Relaxed structures from a DFT study of N on O's site near the interface of SiO2 on Si(001)

They can include metastable forms and reference structures, such as a clean host or a free molecule. Learned potentials proposed many of the starting structures, and made any amorphous part.

A periodic cell (H6NO85Si166, net moment 1 μB), relaxed in r2SCAN:
258
Lattice="12.1738 0 0 0 12.1738 0 -0.3008 0.1299 29.8115" pbc="T T T"
O 0.971 8.246 -0.002
Si 2.225 1.232 0.088
N 3.832 1.582 0.121
O 5.979 6.068 0.1
Si 9.36 11.242 0.087
Si 2.478 8.826 0.413
O 10.437 10.118 0.505
O 1.824 11.855 0.493
Si 5.35 1.962 0.59
Si 4.512 5.508 0.635
Si 11.714 7.667 0.635
Si 7.117 10.565 0.611
Si 11.895 3.993 0.724
Si 7.465 6.619 0.662
O 9.831 0.349 0.938
Si 9.59 3.319 0.876
Si 2.287 10.818 1.693
Si 1.107 2.48 1.835
Si 6.123 0.108 1.875
Si 3.538 7.262 1.856
Si 7.197 8.59 1.922
Si 10.904 9.422 1.933
Si 8.408 4.966 2.026
Si 12.082 5.896 2.03
Si 4.84 3.706 2.081
Si 9.654 1.403 2.178
Si 4.16 11.58 3.067
Si 5.33 8 3.24
Si 0.505 10.353 3.207
Si 2.904 3.116 3.251
Si 1.765 6.618 3.28
Si 9.03 9.078 3.325
Si 7.807 0.682 3.405
Si 11.605 1.769 3.368
Si 6.652 4.276 3.414
Si 10.228 5.538 3.404
Si 3.536 1.211 4.525
Si 5.988 6.172 4.648
Si 1.123 8.512 4.581
Si 4.737 9.824 4.587
Si 10.881 3.642 4.671
Si 2.357 4.87 4.71
Si 8.441 10.958 4.657
Si 12.121 12.11 4.695
Si 7.213 2.465 4.782
Si 9.638 7.334 4.768
Si 1.777 0.598 5.994
Si 5.322 1.824 5.994
Si 0.512 4.278 6.037
Si 4.191 5.506 6.026
Si 11.51 7.944 6.033
Si 2.94 9.153 5.966
Si 6.583 10.366 5.987
Si 10.262 11.555 6.032
Si 9.072 3.052 6.071
Si 7.793 6.724 6.068
Si 9.667 1.214 7.399
Si 1.14 2.434 7.362
Si 4.774 3.659 7.372
Si 8.431 4.886 7.409
Si 12.094 6.109 7.393
Si 3.566 7.341 7.366
Si 7.191 8.559 7.4
Si 10.876 9.751 7.41
Si 2.354 10.961 7.371
Si 5.977 12.189 7.363
Si 7.814 0.627 8.726
Si 11.493 1.842 8.742
Si 2.953 3.065 8.732
Si 1.75 6.715 8.739
Si 4.167 11.566 8.738
Si 6.598 4.257 8.75
Si 10.266 5.504 8.752
Si 5.383 7.926 8.762
Si 9.035 9.14 8.761
Si 0.528 10.385 8.751
Si 3.558 1.236 10.089
Si 7.228 2.446 10.111
Si 10.895 3.677 10.108
Si 2.37 4.888 10.105
Si 5.986 6.081 10.126
Si 9.631 7.298 10.128
Si 1.119 8.539 10.086
Si 4.777 9.756 10.11
Si 8.427 10.989 10.097
Si -0.077 12.215 10.117
Si 5.387 1.836 11.445
Si 2.942 9.13 11.441
Si 1.743 0.652 11.482
Si 9.058 3.09 11.466
Si 0.566 4.268 11.47
Si 4.167 5.485 11.515
Si 7.812 6.669 11.504
Si 11.474 7.919 11.453
Si 6.602 10.385 11.457
Si 10.252 11.617 11.454
Si 9.677 1.287 12.824
Si 4.803 3.63 12.85
Si -0.038 6.094 12.807
Si 7.182 8.539 12.786
Si 10.828 9.759 12.768
Si 2.329 10.954 12.772
Si 5.991 12.213 12.826
Si 1.185 2.475 12.893
Si 8.443 4.855 12.917
Si 3.529 7.339 12.852
Si 8.985 9.188 14.119
Si 0.495 10.321 14.095
Si 4.138 11.546 14.137
Si 7.824 0.738 14.161
Si 11.495 1.895 14.214
Si 10.354 5.503 14.187
Si 1.732 6.69 14.25
Si 5.369 7.971 14.168
Si 3.049 3.004 14.292
Si 6.575 4.217 14.281
Si 9.716 7.394 15.437
Si 8.365 11.058 15.437
Si -0.099 12.151 15.429
Si 5.975 6.157 15.494
Si 3.594 1.096 15.638
Si 10.926 3.706 15.641
Si 2.503 4.887 15.604
Si 1.048 8.539 15.562
Si 4.772 9.776 15.555
Si 7.149 2.383 15.751
Si 7.942 6.584 16.659
Si 10.275 11.434 16.724
Si 1.779 0.101 16.82
Si 2.828 9.347 16.825
Si 6.44 10.922 16.785
Si 8.89 3.545 16.889
Si 0.686 4.318 16.937
Si 11.246 8.456 16.89
Si 5.54 1.044 17.017
Si 4.305 5.567 17.023
O 8.29 5.055 17.135
O 10.728 9.952 17.257
O 2.32 10.815 17.33
O 0.399 5.774 17.61
H 4.793 4.34 17.722
H 10.026 0.145 17.894
O 7.846 7.615 17.922
O 1.284 0.765 18.222
O 1.059 3.349 18.199
O 3.065 8.416 18.167
O 6.89 10.154 18.178
O 9.236 3.092 18.426
O 11.341 7.84 18.4
Si 4.143 7.296 18.661
Si 11.705 6.341 18.849
Si 7.03 8.672 18.824
O 10.363 5.467 18.988
O 5.535 8.075 18.97
Si 1.604 2.098 19.063
Si 4.623 1.347 19.233
O 3.216 2.2 19.262
Si 9.669 4.141 19.595
O 4.329 12.024 19.826
O 3.71 6.713 20.137
O 5.648 2.117 20.228
O 0.41 6.329 20.184
O 7.837 8.819 20.212
O 8.39 4.616 20.431
O 0.805 1.989 20.468
O 10.774 3.416 20.487
H 2.13 11.026 20.612
O 6.061 5.716 20.78
O 10.606 0.871 21.125
H 2.438 7.939 21.079
O 8.693 11.173 21.109
Si 3.467 11.389 21.073
O 8.029 1.508 21.162
Si 11.545 2.201 21.187
Si 4.702 6.349 21.393
Si 7.265 4.935 21.521
Si 8.123 9.718 21.53
Si 6.561 2.042 21.564
Si 9.136 0.442 21.67
Si 0.551 6.958 21.664
O 1.749 8.036 21.746
O 4.212 10.081 21.664
O 11.352 7.704 22.053
O 3.371 0.329 22.247
O 6.716 3.544 22.15
O 5.071 7.692 22.2
O 4.001 5.234 22.324
O 6.725 9.821 22.324
O 9.221 9.081 22.506
O 0.776 5.694 22.648
Si 5.237 9.253 22.586
O 5.872 1.092 22.692
O 11.764 2.656 22.723
O 7.787 5.883 22.727
O 3.882 2.68 23.18
O 9.981 4.616 23.159
Si 10.414 8.284 23.218
O 9.123 0.471 23.288
Si 4.338 1.136 23.254
Si 3.866 4.229 23.589
Si 10.983 3.541 23.834
Si 8.968 5.695 23.821
O 9.754 7.077 24.08
Si 1.069 5.319 24.184
O 11.293 9.194 24.237
O 4.972 9.432 24.183
O 2.447 4.509 24.293
O 11.346 0.347 24.629
Si 9.863 0.969 24.629
O 4.238 0.471 24.734
O 10.042 2.572 24.72
O -0.109 4.341 24.731
O 5.036 4.503 24.681
O 1.145 6.68 25.036
O 4.823 7.047 25.112
O 1.691 12.033 25.088
O 8.395 5.158 25.221
Si 5.423 8.509 25.442
O 7.049 8.503 25.603
Si 3.1 0.145 25.846
Si 0.235 12.175 25.782
O 9.023 0.496 25.901
Si 4.953 5.62 25.852
Si 11.163 9.388 25.851
O 9.566 9.439 26.086
O -0.264 10.737 26.374
Si 1.112 7.409 26.477
O 2.225 8.588 26.484
O 11.836 8.127 26.632
Si 8.053 9.283 26.615
Si 7.775 5.086 26.701
O 6.291 5.722 26.741
O 2.943 1.45 26.794
O 3.683 5.295 26.77
O 7.43 10.771 26.801
O 3.333 11.04 26.814
O 0.357 1.218 26.883
O 4.797 8.968 26.867
O 7.544 3.545 27.11
Si 8.268 12.102 27.186
Si 3.315 9.49 27.271
Si 1.637 1.968 27.646
O 1.732 3.62 27.588
O 1.404 6.269 27.605
O 8.741 5.899 27.723
O 7.301 1.05 27.818
Si 2.48 5.051 27.809
O 8.159 8.492 28.023
O 9.333 11.675 28.327
Si 7.39 2.566 28.379
Si 8.728 7.16 28.772
O 3.024 9.312 28.86
H -0.196 4.391 29.126
H 6.027 10.463 29.184
O 6.058 2.765 29.276
O 8.708 2.865 29.263
O 3.16 5.184 29.277
O 10.253 7.423 29.324

A periodic cell (H6NO85Si166, charge +1), relaxed in HSE06:
258
Lattice="12.1738 0 0 0 12.1738 0 -0.3008 0.1299 29.8115" pbc="T T T"
O 5.955 6.039 0.132
O 0.935 8.381 0.05
Si 9.356 11.213 0.144
Si 3.062 1.202 0.264
Si 2.393 9.095 0.412
O 10.397 10.038 0.518
Si 4.44 5.574 0.618
Si 11.729 7.627 0.642
Si 7.102 10.522 0.643
Si 5.329 1.88 0.696
Si 7.456 6.587 0.669
Si 11.974 3.673 0.78
Si 9.578 3.221 0.915
O 9.864 0.244 1.077
N 1.941 0.627 1.386
Si 3.48 7.396 1.812
Si 12.128 5.746 1.944
Si 2.212 11.084 1.93
Si 8.41 4.916 2.023
Si 7.181 8.544 1.953
Si 10.867 9.356 1.957
Si 6.056 12.178 1.959
Si 1.077 2.093 2.082
Si 4.726 3.706 2.051
Si 9.604 1.342 2.259
Si 1.749 6.595 3.239
Si 5.302 7.961 3.249
Si 2.87 3.025 3.338
Si 0.423 10.326 3.28
Si 4.157 11.497 3.252
Si 6.613 4.213 3.376
Si 10.256 5.496 3.365
Si 9.006 9.033 3.359
Si 7.751 0.634 3.463
Si 11.483 1.681 3.561
Si 3.543 1.164 4.633
Si 5.962 6.111 4.623
Si 1.103 8.459 4.587
Si 10.854 3.646 4.718
Si 2.34 4.86 4.701
Si 4.755 9.723 4.681
Si 8.407 10.903 4.693
Si 7.166 2.44 4.799
Si 9.643 7.272 4.759
Si 12.063 12.025 4.827
Si 4.178 5.465 6.03
Si 7.779 6.668 6.045
Si 11.491 7.907 6.046
Si 2.909 9.097 5.998
Si 1.752 0.555 6.058
Si 5.32 1.794 6.067
Si 9.032 3.03 6.085
Si 0.507 4.262 6.053
Si 6.582 10.311 6.052
Si 10.196 11.492 6.112
Si 9.63 1.193 7.42
Si 1.118 2.414 7.383
Si 4.753 3.638 7.403
Si 8.401 4.856 7.421
Si 12.08 6.08 7.409
Si 3.548 7.289 7.383
Si 7.193 8.489 7.417
Si 10.845 9.688 7.45
Si 2.336 10.909 7.404
Si 5.969 12.145 7.406
Si 11.465 1.821 8.749
Si 7.796 0.599 8.758
Si 2.931 3.039 8.751
Si 6.577 4.234 8.771
Si 10.244 5.474 8.755
Si 1.733 6.678 8.755
Si 5.369 7.884 8.768
Si 9.016 9.081 8.795
Si 0.503 10.346 8.77
Si 4.149 11.529 8.762
Si 3.538 1.207 10.098
Si 7.208 2.423 10.125
Si 10.873 3.653 10.112
Si 2.35 4.858 10.12
Si 5.968 6.053 10.142
Si 1.104 8.503 10.096
Si 4.768 9.718 10.115
Si 8.416 10.952 10.106
Si -0.098 12.189 10.116
Si 9.618 7.252 10.151
Si 5.366 1.814 11.448
Si 2.928 9.1 11.437
Si 1.719 0.63 11.481
Si 9.04 3.069 11.469
Si 0.542 4.242 11.474
Si 4.147 5.46 11.521
Si 7.794 6.637 11.515
Si 11.462 7.887 11.461
Si 6.589 10.358 11.459
Si 10.24 11.591 11.455
Si 9.668 1.267 12.817
Si 4.787 3.608 12.848
Si -0.052 6.067 12.811
Si 3.513 7.316 12.847
Si 7.17 8.515 12.782
Si 10.818 9.735 12.763
Si 2.311 10.928 12.755
Si 5.979 12.192 12.819
Si 1.164 2.454 12.892
Si 8.427 4.829 12.921
Si 7.814 0.725 14.143
Si 8.973 9.171 14.105
Si 0.484 10.301 14.084
Si 4.119 11.527 14.109
Si 11.477 1.88 14.215
Si 10.336 5.482 14.184
Si 1.72 6.671 14.242
Si 5.354 7.952 14.154
Si 3.03 2.99 14.279
Si 6.558 4.2 14.274
Si 9.705 7.38 15.419
Si 8.359 11.045 15.411
Si -0.112 12.131 15.417
Si 5.964 6.144 15.48
Si 1.039 8.523 15.546
Si 4.755 9.764 15.524
Si 3.573 1.075 15.601
Si 10.912 3.695 15.642
Si 2.498 4.876 15.591
Si 7.141 2.371 15.728
Si 7.929 6.579 16.641
Si 6.426 10.914 16.736
Si 10.263 11.411 16.708
Si 1.77 0.085 16.801
Si 2.82 9.336 16.801
Si 8.871 3.54 16.883
Si 0.685 4.313 16.921
Si 11.237 8.439 16.866
Si 5.528 1.028 16.951
Si 4.299 5.558 17.008
O 8.27 5.049 17.108
O 10.715 9.93 17.23
O 2.311 10.8 17.303
O 0.43 5.766 17.609
H 4.787 4.333 17.707
H 10.012 0.117 17.879
O 7.838 7.618 17.895
O 3.07 8.407 18.137
O 6.873 10.154 18.13
O 1.291 0.753 18.204
O 1.061 3.328 18.163
O 9.191 3.096 18.427
O 11.335 7.82 18.371
Si 4.149 7.297 18.637
Si 11.707 6.329 18.826
Si 7.026 8.683 18.788
O 10.382 5.431 18.935
O 5.538 8.078 18.943
Si 1.612 2.09 19.033
Si 4.632 1.344 19.154
O 3.225 2.194 19.218
Si 9.666 4.141 19.579
O 4.345 12.026 19.759
O 5.695 2.118 20.106
O 3.726 6.731 20.123
O 0.369 6.328 20.186
O 7.838 8.863 20.17
O 0.812 2 20.439
O 8.428 4.684 20.435
O 10.755 3.397 20.472
H 2.127 11.058 20.558
O 6.105 5.807 20.802
H 2.399 7.985 21.02
Si 3.461 11.443 21.011
O 8.07 1.522 21.097
O 8.725 11.186 21.142
O 10.64 0.873 21.168
Si 11.565 2.212 21.175
Si 6.594 2.06 21.446
Si 4.719 6.404 21.383
Si 7.284 4.966 21.511
Si 8.115 9.734 21.503
Si 0.535 7 21.639
Si 9.152 0.467 21.672
O 1.691 8.12 21.655
O 4.191 10.17 21.687
O 3.357 0.457 22.114
O 6.714 3.553 22.052
O 11.329 7.702 22.071
O 5.02 7.758 22.2
O 4.041 5.265 22.303
O 6.711 9.851 22.277
O 9.175 9.05 22.49
O 5.893 1.109 22.559
O 0.838 5.77 22.643
Si 5.222 9.317 22.571
O 11.804 2.701 22.701
O 7.787 5.838 22.781
Si 4.377 1.173 23.131
O 3.953 2.721 23.22
O 10.02 4.64 23.181
Si 10.375 8.286 23.213
O 9.089 0.554 23.294
Si 3.916 4.28 23.576
Si 11.039 3.571 23.826
Si 8.983 5.682 23.853
O 9.728 7.089 24.103
Si 1.122 5.376 24.168
O 11.243 9.232 24.214
O 4.993 9.522 24.172
O 2.499 4.565 24.283
O 11.366 0.367 24.525
O 4.313 0.381 24.553
Si 9.889 1.005 24.612
O 10.121 2.597 24.736
O -0.045 4.381 24.706
O 5.078 4.607 24.664
O 1.731 12.032 24.936
O 1.201 6.726 25.044
O 4.839 7.167 25.125
O 8.455 5.109 25.263
Si 5.429 8.629 25.448
Si 3.152 0.182 25.646
O 7.048 8.591 25.628
Si 0.287 12.212 25.64
Si 5.009 5.731 25.819
Si 11.175 9.453 25.821
O 9.13 0.501 25.931
O 9.596 9.492 26.133
O -0.225 10.813 26.301
O 3.046 1.628 26.398
Si 1.15 7.513 26.445
O 2.235 8.718 26.457
O 11.872 8.209 26.601
Si 8.082 9.314 26.643
O 0.478 1.323 26.678
Si 7.79 5.106 26.723
O 6.351 5.825 26.695
O 3.761 5.428 26.771
O 7.481 10.803 26.849
O 3.317 11.207 26.782
O 4.776 9.122 26.859
Si 1.769 2.171 27.217
O 7.447 3.608 27.215
Si 3.293 9.648 27.247
Si 8.32 12.134 27.197
O 1.76 3.786 27.32
O 1.469 6.415 27.611
O 7.285 1.07 27.728
Si 2.518 5.179 27.736
O 8.765 5.892 27.752
O 8.175 8.487 28.029
Si 7.303 2.533 28.393
O 9.323 11.755 28.41
O 1.982 1.709 28.763
Si 8.738 7.159 28.784
O 2.931 9.558 28.838
O 5.9 2.586 29.242
H -0.077 4.006 29.182
O 3.141 5.15 29.238
H 6.012 10.441 29.214
O 10.26 7.411 29.335
O 8.566 2.767 29.358

A periodic cell (H6NO85Si166, charge -1), relaxed in HSE06:
258
Lattice="12.1738 0 0 0 12.1738 0 -0.3008 0.1299 29.8115" pbc="T T T"
O 0.968 8.323 0.045
N 3.827 1.375 0.126
O 5.981 6.094 0.138
Si 9.371 11.254 0.146
Si 2.457 8.965 0.443
Si 2.297 0.937 0.495
O 10.44 10.116 0.539
Si 5.283 1.919 0.631
Si 4.496 5.55 0.663
Si 7.467 6.625 0.707
Si 11.73 7.685 0.674
Si 7.129 10.58 0.675
Si 11.937 3.91 0.801
Si 9.598 3.302 0.932
O 9.86 0.337 1.017
Si 2.3 11.008 1.683
Si 3.526 7.343 1.841
Si 6.122 0.12 1.923
Si 1.127 2.393 1.964
Si 12.111 5.878 2.024
Si 7.212 8.597 1.963
Si 10.92 9.437 1.97
Si 4.847 3.711 2.055
Si 8.42 4.969 2.062
Si 9.659 1.402 2.244
Si 4.178 11.571 3.121
Si 0.536 10.411 3.193
Si 2.934 3.137 3.299
Si 1.779 6.647 3.285
Si 5.328 8.015 3.261
Si 6.636 4.291 3.42
Si 10.251 5.559 3.413
Si 9.044 9.094 3.363
Si 7.804 0.681 3.452
Si 11.589 1.782 3.461
Si 3.554 1.221 4.551
Si 1.133 8.549 4.568
Si 4.752 9.826 4.625
Si 10.878 3.674 4.705
Si 2.378 4.903 4.721
Si 5.999 6.183 4.655
Si 8.449 10.967 4.693
Si -0.046 12.109 4.737
Si 7.209 2.486 4.793
Si 9.656 7.344 4.786
Si 1.791 0.613 6.014
Si 5.332 1.834 6.017
Si 0.529 4.305 6.046
Si 4.205 5.529 6.043
Si 11.53 7.97 6.037
Si 2.942 9.162 5.98
Si 6.593 10.37 6.017
Si 9.064 3.075 6.086
Si 7.801 6.739 6.075
Si 10.269 11.555 6.064
Si 9.67 1.231 7.403
Si 1.147 2.454 7.366
Si 4.779 3.674 7.38
Si 8.43 4.903 7.42
Si -0.069 6.129 7.396
Si 3.572 7.355 7.38
Si 7.205 8.565 7.417
Si 10.883 9.755 7.431
Si 2.361 10.971 7.381
Si 5.987 12.199 7.379
Si 7.822 0.639 8.733
Si 11.498 1.859 8.741
Si 2.958 3.079 8.736
Si 1.757 6.726 8.747
Si 4.174 11.576 8.746
Si 6.599 4.271 8.758
Si 10.273 5.52 8.75
Si 5.389 7.938 8.77
Si 9.043 9.146 8.777
Si 0.536 10.397 8.76
Si -0.075 0.056 10.114
Si 3.561 1.247 10.088
Si 7.232 2.458 10.111
Si 10.898 3.691 10.104
Si 2.373 4.898 10.107
Si 5.986 6.091 10.13
Si 9.636 7.303 10.133
Si 1.124 8.549 10.089
Si 4.784 9.768 10.113
Si 8.434 11 10.099
Si 5.39 1.846 11.441
Si 2.948 9.137 11.437
Si 1.745 0.663 11.476
Si 9.061 3.102 11.46
Si 0.568 4.276 11.466
Si 4.168 5.493 11.514
Si 7.814 6.674 11.503
Si 11.478 7.926 11.45
Si 6.609 10.397 11.456
Si 10.258 11.629 11.45
Si 9.677 1.298 12.816
Si 4.803 3.637 12.844
Si -0.036 6.101 12.8
Si 3.53 7.346 12.844
Si 7.186 8.547 12.775
Si 10.83 9.767 12.757
Si 2.33 10.961 12.758
Si 5.995 12.224 12.82
Si 1.185 2.484 12.886
Si 8.442 4.86 12.912
Si 8.987 9.199 14.103
Si 0.498 10.322 14.077
Si 4.138 11.555 14.118
Si 7.825 0.749 14.154
Si 11.494 1.901 14.202
Si 10.354 5.508 14.174
Si 1.734 6.694 14.238
Si 5.372 7.978 14.151
Si 3.048 3.012 14.282
Si 6.573 4.221 14.273
Si 9.716 7.402 15.415
Si 8.368 11.066 15.422
Si -0.102 12.149 15.406
Si 5.974 6.164 15.477
Si 1.052 8.543 15.545
Si 4.772 9.784 15.529
Si 3.588 1.097 15.618
Si 10.921 3.71 15.626
Si 2.499 4.893 15.593
Si 7.141 2.388 15.743
Si 7.941 6.595 16.634
Si 10.281 11.428 16.707
Si 1.774 0.095 16.792
Si 2.834 9.35 16.802
Si 6.437 10.926 16.756
Si 8.882 3.557 16.872
Si 0.681 4.314 16.92
Si 11.25 8.454 16.866
Si 5.529 1.037 16.996
Si 4.305 5.571 17.002
O 8.29 5.068 17.107
O 10.737 9.948 17.235
O 2.325 10.816 17.305
O 0.396 5.76 17.608
H 4.793 4.346 17.702
H 10.038 0.133 17.881
O 7.848 7.629 17.894
O 3.082 8.418 18.14
O 1.262 0.751 18.191
O 1.053 3.33 18.169
O 6.878 10.155 18.15
O 9.214 3.109 18.412
O 11.34 7.831 18.372
Si 4.152 7.297 18.641
Si 11.697 6.338 18.834
Si 7.031 8.679 18.798
O 5.545 8.069 18.948
Si 1.581 2.078 19.036
O 10.357 5.465 18.98
Si 4.599 1.321 19.213
O 3.191 2.169 19.237
Si 9.657 4.146 19.584
O 4.311 12.007 19.828
O 3.725 6.72 20.122
O 5.619 2.106 20.196
O 0.391 6.328 20.173
O 7.833 8.832 20.187
O 0.771 1.969 20.433
O 8.395 4.633 20.435
O 10.752 3.402 20.469
H 2.127 10.999 20.632
O 6.075 5.734 20.796
O 10.576 0.874 21.144
O 7.988 1.466 21.107
H 2.419 7.925 21.051
O 8.704 11.152 21.13
Si 3.458 11.389 21.089
Si 11.526 2.194 21.174
Si 4.705 6.357 21.386
Si 6.536 2.024 21.526
Si 7.265 4.923 21.525
Si 8.116 9.699 21.524
Si 0.534 6.966 21.646
Si 9.102 0.439 21.669
O 1.718 8.058 21.694
O 4.211 10.108 21.722
O 11.332 7.696 22.041
O 6.709 3.52 22.106
O 3.345 0.358 22.23
O 5.044 7.698 22.203
O 4.003 5.235 22.301
O 6.72 9.8 22.313
O 9.196 9.036 22.498
O 0.781 5.715 22.635
Si 5.236 9.249 22.613
O 5.847 1.088 22.66
O 11.773 2.665 22.698
O 7.774 5.828 22.764
Si 4.323 1.147 23.239
O 3.886 2.694 23.174
O 9.959 4.568 23.196
Si 10.393 8.252 23.215
O 9.032 0.518 23.282
Si 3.869 4.243 23.575
Si 10.999 3.513 23.84
Si 8.956 5.652 23.856
O 9.745 7.037 24.069
Si 1.071 5.329 24.168
O 11.27 9.158 24.228
O 5.004 9.406 24.211
O 2.448 4.522 24.265
O 11.313 0.242 24.451
Si 9.863 0.927 24.6
O 4.229 0.476 24.712
O 10.102 2.518 24.732
O -0.095 4.338 24.709
O 5.036 4.527 24.662
O 1.141 6.679 25.027
O 1.698 11.983 24.978
O 4.811 7.047 25.177
O 8.402 5.141 25.27
Si 5.436 8.501 25.491
Si 0.223 12.166 25.615
O 7.058 8.499 25.652
Si 11.177 9.379 25.842
Si 3.073 12.283 25.795
O 9.104 0.437 25.912
Si 4.942 5.599 25.875
O 9.587 9.404 26.11
O -0.259 10.757 26.294
Si 1.128 7.374 26.485
O 2.268 8.518 26.518
O 0.308 1.329 26.552
O 11.876 8.139 26.63
Si 8.077 9.276 26.654
O 3.308 10.998 26.735
O 2.876 1.385 26.766
Si 7.773 5.083 26.752
O 3.674 5.205 26.767
O 6.282 5.7 26.753
O 7.479 10.771 26.822
O 4.811 8.981 26.904
O 7.544 3.556 27.186
Si 8.317 12.101 27.21
Si 3.315 9.483 27.285
Si 1.529 1.917 27.509
O 1.734 3.544 27.642
O 1.393 6.194 27.575
O 7.343 1.062 27.782
Si 2.479 4.988 27.83
O 8.729 5.92 27.757
O 8.176 8.499 28.062
Si 7.367 2.544 28.43
O 9.344 11.696 28.385
Si 8.738 7.17 28.821
O 1.13 1.203 28.902
O 3 9.382 28.865
H -0.162 4.29 29.199
H 6.056 10.474 29.239
O 6.008 2.669 29.281
O 8.664 2.844 29.341
O 3.17 5.198 29.277
O 10.262 7.434 29.363
